Formula	Space group	Case	Method	Remark	Result
non-crystalline In2O3	-	In atom (bonded to 6 O; 2.78 Å from the defect) at interstitial H (charge -1; as a hydroxyl; nearest metals In at 2.6 Å, In at 2.7 Å, In at 2.8 Å, In at 3.5 Å and In at 3.6 Å)	LAK on r2SCAN geometries	such values missed their lab check, which had only other elements; a learned potential made the glass; the structure isn't a minimum in HSE06; it may ionize in a larger cell; metals trap two of the electrons, and in HSE06 such forms are almost never as stable as charge +1; includes a lasting rearrangement of the glass	QCC C_Q for In-115 249 MHz
amorphous oxide of In and Ga in the atomic ratio 2:1	-	O atom (neighbours Ga at 1.91 Å (which has 6 O), Ga at 1.98 Å (5 O), In at 2.05 Å (5 O), In at 2.55 Å (6 O); 2.38 Å from the defect) at an O vacancy holding one H (charge -1; as H on metal; the missing O was bonded to 2 In and 1 Ga; nearest metals Ga at 1.9 Å, In at 2.1 Å, In at 2.3 Å, In at 3.2 Å and Ga at 3.3 Å)	r2SCAN	such values missed their lab check; a learned potential made the glass; metals trap two of the electrons, and in HSE06 such forms are almost never as stable as charge +1	oxygen-17 quadrupolar coupling C_Q 4.29 MHz; asymmetry parameter of the nuclear quadrupole interaction 0.41
uncovered (110) face of tungsten	-	band of the skeletal bend at N bonded to two C and two W (mixed with the rock of CH3 bonded to N; the highest in wavenumber of 3 such; one mode per cell) at the reacting site after the step SiMe3(NMe2) → SiMe3* + NMe2*, computational cell 1.1 nm² in area	r2SCAN+rVV10	the product may have lower forms	share of the assigned vibration in the band 53 %
substitutional P on Ti sites at the (101) twin boundary in C54 TiSi2	-	solute density 1.24 per nm², axis labels chosen so that a < b < c	RPBE	not checked against measurements	minimum E_seg with respect to an equivalent bulk TiSi2 site (negative if bound) -0.52 eV
CaF2	Fm-3m	interstitial Ga, in the lowest form on its migration path	r2SCAN	a rival form or path lies close; not checked against measurements	Ω_rel for q = +1 with EF at the valence-band maximum 20.5 Å³; relaxation volume of the defect with charge +1, electron chemical potential at the CBM 31.3 Å³
alpha-Ge	-	C-N pair (C(Ge)–N(Ge)), total magnetic moment 1 μB for q = -2 and 0 μB for q = -3	DD-r2SCAN	it has rearranged away from the named sites; one charge is never the lowest (negative U); depends on the cell's size; such values missed their lab check	vertical photoionisation energy for electron release from charge state -3 0.19 eV; vertical emission energy for radiative capture of a hole by the defect in charge state -3 0.52 eV; vertical optical ionization energy, hole to the valence band, initial charge state -2 0.70 eV
MoN	#62	interstitial Au (Au(i)) diffusion, b < c < a	RPBE on r2SCAN geometries	not checked against measurements; the perfect host can distort, which makes this less sure	migration barrier Em (∥ [010]) 3.07 eV; upper limit of the migration energy within the (100) plane 3.40 eV; upper bound on the migration barrier for three-dimensional diffusion 4.02 eV; dissolution energy of Au at the rate-limiting saddle point (reference: bulk gold) 11.76 eV; energy of the true interstitial relative to the lowest-energy configuration, in which it occupies a host site 1.99 eV; Em for the direct interstitial mechanism, solute never residing on a host site 1.58 eV
SiH3 adsorbed on the (321) face of molybdenum with an existing adlayer of 1.8 acac/nm²	-	1.67 nm² cell, acac: acetylacetonate	rev-vdW-DF2	this method missed its lab check on clean surfaces; the layer has a lower arrangement that the search missed	energy of formation from SiH4(g) and H2(g) -2.59 eV
α-cristobalite SiO2(101) with a single-silanol surface concentration of 4.9 × 10¹⁴ cm⁻²	-	reaction O-W(NtBu)2(NMe2)* + H2S → O-W(NtBu)2(SH)* + HNMe2 (co-reactant's ligand exchange; following O-H* + W(NtBu)2(NMe2)2 → O-W(NtBu)2(NMe2)* + HNMe2; the grafted W is bonded to one O of the surface), simulation box cross-sectional area: 1.63 nm2	r2SCAN+rVV10	-	zero-point energy correction to the activation barrier from the adsorbed state -0.08 eV; zero-point vibrational energy (ZPVE) correction to the transition state energy with respect to the isolated reactants -0.01 eV; ZPE correction to E_ads (before reaction) 0.07 eV; ZPE correction to the reaction energy from separated reactants to separated products 0.13 eV
ZrB2	#191	vacancy-mediated Nb diffusion, on the Zr sublattice, in a pair with one Zr vacancy	r2SCAN	this method missed its lab check; may not be converged with the cell's size	extrinsic diffusion activation energy (fixed vacancy concentration) 6.34 eV
WC	P-6m2	interstitial Fe	RPBE on r2SCAN geometries	not checked against measurements	E_sol(Fe) vs. bulk Fe 6.00 eV
rutile-structured TiO2 with 1 strontium substituted for titanium and 1 missing oxygen atom per 12 formula units	-	lowest-energy arrangement identified, zero stress, space group P1, ideal rutile cell setting with a ≤ b	PBEsol	not checked against measurements; the rutile cell is probably only metastable; the rutile cell is partly reconstructed; the rutile cell can't hold a distortion that may lower it	lattice constant a 4.573 Å; cell length b 4.704 Å; unit cell parameter c 2.992 Å; unit-cell volume per formula unit (V/Z) 32.14 Å³; maximum lattice angle deviation from 90° 1.8 °
(0001) face of beta-Si3N4 carrying 6.0 NH2 sites and 6.0 NH sites per nm²	-	band of the rock of CH2 bonded to two C (mixed with the rock of CH3 bonded to C; one mode per cell) at the reacting site after the step N-H* + Ru(EtCp)(dmpd) → N-Ru(EtCp)* + Hdmpd (dmpd = 2,4-dimethylpentadienyl), computational cell 1.5 nm² in area	r2SCAN+rVV10	such values missed their lab check in r2SCAN+rVV10; the product may have lower forms	harmonic vibrational frequency 788 cm^-1; ω_harm (D in place of H) 607 cm^-1
gaseous Si(NEt2)(OMe)2	-	name: (diethylamido)dimethoxosilicon	G0W0@ωB97X-D3(BJ)//ωB97X-D3(BJ)	not checked against measurements	vertical ionization energy from occupied level 7 (counted from the HOMO, degenerate levels as one) 11.8 eV; vertical ionization energy from occupied level 8 (counted from the HOMO, degenerate levels as one) 11.9 eV; vertical ionization energy from occupied level 9 (counted from the HOMO, degenerate levels as one) 12.3 eV; vertical ionization energy from occupied level 10 (counted from the HOMO, degenerate levels as one) 12.4 eV; vertical ionization energy from occupied level 11 (counted from the HOMO, degenerate levels as one) 12.5 eV; vertical ionization energy from occupied level 12 (counted from the HOMO, degenerate levels as one) 13.1 eV
acac(ads) → CH3CCHC(CH3)O(ads) + O(ads) on Al-terminated Ni2Al3(10-11)	-	acac: acetylacetonate	optB88-vdW//rev-vdW-DF2	not checked against measurements	reaction energy relative to isolated adsorbed species, without coadsorbate interactions -1.25 eV
PdSi	Pnma	cleavage on the (101) plane, MnP-type structure, axes b < a < c, cut between atomic planes 0.85 Å apart, with Si outermost on both sides	r2SCAN	-	decohesion stress at 0.15 Å opening without atomic relaxation 13.1 GPa; decohesion stress at 0.3 Å opening without atomic relaxation 20.5 GPa; decohesion stress at 0.45 Å opening without atomic relaxation 24.0 GPa; decohesion stress at 0.6 Å opening without atomic relaxation 24.9 GPa; decohesion stress at 0.8 Å opening without atomic relaxation 22.9 GPa; decohesion stress at 1.05 Å opening without atomic relaxation 17.6 GPa
TiC	#225	Hf-on-Ti substitution	r2SCAN	-	q_Bader(Hf) 2.01 e; atomic magnetic moment of hafnium 0 μ_B; shortest Hf-C interatomic distance 2.22 Å
TiSi	#62	W-on-Si substitution	PBEsol on r2SCAN geometries	not checked against measurements	dissolution energy of W with elemental bulk W and Si as reference states 3.40 eV
amorphous oxide of Ga and Zn in the atomic ratio 2:1	-	O atom (neighbours Ga at 1.83 Å (which has 4 O), Zn at 1.89 Å (3 O), Zn at 2.06 Å (4 O); 3.32 Å from the defect) at an O vacancy (charge 0; the missing O was bonded to 2 Ga and 1 Zn; nearest metals Ga at 1.2 Å, Ga at 1.5 Å, Zn at 2.7 Å, Ga at 3.5 Å and Zn at 3.6 Å)	r2SCAN	not checked against measurements; a learned potential made the glass; includes a lasting rearrangement of the glass; with the core hole its sign may differ	initial-state chemical shift of the O 1s binding energy from its mean in the defect-free film -0.42 eV; initial-state contribution to the O 1s binding energy shift, referenced to the same atom with no defect present 0.36 eV
Sn at the coincidence interface of Mo(110) with Ti(0001)	-	one solute atom per 1.05 nm², matched at 15:14 surface cells, rotated by 0.4°, Ti strained by 1.4% and -0.6%	r2SCAN	this method missed its lab check; an idealized interface, with no sites tried inside the Ti; the partner has distorted; a lower, rearranged form isn't counted; the host has moments that may be an artifact	Rice-Wang embrittlement energy per solute atom, signed negative for embrittlers and positive for cohesion enhancers, solute ending up on the Mo fracture surface -1.75 eV; areal change in interface separation energy caused by the solute, solute left on the Mo surface -0.27 J m-2
transition state of the gas-phase ligand exchange SiH3N(CH3)2 + Si(CH3)3(N(CH3)2) → SiH2(N(CH3)2)2 + SiH(CH3)3	-	singlet pathway	ωB97X-D3(BJ)	-	d(Si–H) of the breaking bond 1.89 Å; MBO of the breaking Si–H bond 0.30; d(Si–N) of the breaking bond 2.04 Å; MBO of the breaking Si–N bond 0.56; length of the forming Si–N bond 1.84 Å; Mayer bond order of the forming Si-N bond 0.74
wurtzite GaN	-	Ca-vacancy pair (Ca(Ga)–V(Ga)), total magnetic moment 1 μB for q = +1 and 0 μB for q = 0	HSE06	the same atoms are lower as another defect	(+/0) charge transition level above the VBM 0.93 eV; (+/0) charge transition level below the CBM 2.29 eV
water attack on cluster-modeled SiO2 (Si(OH)F2-OSiH3) with Si-O bond rupture in aqueous solution	-	neat H₂O, associative path, 4 added explicit H₂O	LC-ωPBE-D3(BJ)/SMD//B3LYP-D4	this method missed its lab check; in ωB97M-V/SMD it lies below a neighboring minimum, so is no barrier from that side	Gibbs free energy change at 25 °C on going from the separated reactants to transition state 4 (breaking of the Si-O bond) 43.6 kJ mol⁻¹
CH3OH adsorbed on the Rh (100) facet	-	-	RPBE//rev-vdW-DF2	the same calculation in rev-vdW-DF2 missed its lab check	adsorption energy, with more negative values meaning stronger binding -0.08 eV; formation energy (gas-phase references: CH4, H2O, H2) 1.21 eV